Calculated properties

MgZn2S2Se (Imm2) by HSE06 hybrid DFT -> theoretical bandgap energy 3.17 eV
CoCu2Al8 (C2/m), (001) surface, 5.0 Å film by vdW-DF-C09 -> theoretical bandgap energy 0.00 eV
AlMoTi$_2$, thin (110)-oriented layer, ≈14 Å thick, Ti → W substitution at the outermost Ti sites by HSE06 hybrid DFT -> theoretical bandgap energy 0.00 eV
FeAs4 (C2/m), (001) surface, 4.6 Å film by PBEsol+SOC -> theoretical bandgap energy 0.00 eV
Pt$_6$Rh$_2$Ru (C2/m) by HSE03 -> theoretical bandgap energy 0.00 eV
In3AlP2As2 (Cmm2) by LDA (VWN) -> theoretical bandgap energy 0.45 eV
Ga$_3$InSe$_4$ (P2/m), ultrathin sheet, thickness 1 layer by HSE06+D3 -> theoretical bandgap energy 2.64 eV
YCaSeS (R3m), (11$\bar{2}$0) slab, 5.9 Å thin film by HISS -> theoretical bandgap energy 0.00 eV
MoBaSbO$_6$ (P312), (11$\bar{2}$0) slab, 8.1 Å thin film by HSE06 hybrid DFT -> theoretical bandgap energy 0.00 eV
Ba2Pt6GaAs (R-3m) by HSE06 hybrid DFT -> theoretical bandgap energy 0.00 eV
Co$_3$IrTe$_8$ (C2/m) by DFT-LDA -> theoretical bandgap energy 0.00 eV
GaPd$_6$Ba$_2$As (R$\bar{3}$m) by r2SCAN meta-GGA -> theoretical bandgap energy 0.00 eV
PdCo, thin (0001)-oriented layer, ~8 Å thick ({111} of the parent cubic lattice), outermost Pd replaced by Ru by HSE06 hybrid DFT -> theoretical bandgap energy 0.00 eV
MoTaSi (P$\bar{6}$2m), (10$\bar{1}$0) slab, 11.9 Å thin film by HSE06 hybrid DFT -> theoretical bandgap energy 0.00 eV
FeSeS (P21/c), (010) surface, 11.0 Å film by HSE06 hybrid DFT (remark: doubtful: the k-points may have missed a band edge, or a crossing of bands) -> theoretical bandgap energy 1.70 eV
Bi$_3$Ba$_4$LiO$_{12}$ (Im$\bar{3}$m) by mBJ -> theoretical bandgap energy 1.90 eV